Calculated properties

1. 4H-SiC, substitutional Ge on the C site, 4H polytype, hexagonal C site, neutral charge state, orientationally averaged: PBEsol (partly with r2SCAN force constants) + T-matrix and Boltzmann transport (remark: the same calculation in r2SCAN missed its lab check) critical defect concentration for a 10% drop in κ_L at 300 K 1.8e+18 cm⁻³, critical defect concentration for a 50% drop in κ_L at 300 K 5e+19 cm⁻³